Calculated properties

Crystal; Symmetry; System; Functional; Result
Ba2AuAs; No. 166; nonmagnetic calculation; r2SCAN+rVV10; calculated least direct gap 0.79 eV
Tl3MoCl5; Aem2; -; r2SCAN+U+rVV10; net moment 0.00 μB per atom